With DFT-PBEsol, we obtain for the (010) facet of Pd4Cu3In2 intermetallic (C2/m, No. 12) (8.1 Å thick film) a work function of 4.64 eV.

Calculations on a Br_{Se} center (site 4 of 6) in BiSb3Se6 (P21/m, No. 11) (1 of 24 replaced) with DFT (LDA) (remark: doubtful: it includes the strain energy of another functional's geometry) yield a substitution energy E_sub of -0.41 eV.